| formula | space group | method | result |
|---|---|---|---|
| Rh₃Mg₂La₃ | P6₃/mcm, No. 193 | r2SCAN | average volume per atom 23 A^3/atom |
| In₅Ni₂La | Immm, No. 71 | r2SCAN | interband contribution to ε2 at 3 eV 18; interband contribution to ε2 at 5 eV 8.4 |